At the r2SCAN+U level, monoclinic CoV2O6 shows a shear modulus of 39 GPa and a Young's modulus of 96 GPa.
At the DFT-r2SCAN level, monoclinic SrCa7Hf12O32 in Cm, no. 8 shows a shear modulus of 54 GPa and a Young's modulus of 142 GPa.